First-principles data

- BaMgZrSe4 (P4/nbm), (001) in-plane biaxial strain of +1.6%: PET-OMat-S (machine-learned potential) energy difference ΔE with respect to the unstrained lattice 2.370 meV per atom, average in-plane normal stress (+ tensile, − compressive) 0.695 GPa
- Na2ScGaS4 (I-4): PET-OMAD-S (machine-learned potential) (remark: without LO-TO splitting) highest optical phonon frequency at Γ 361 cm-1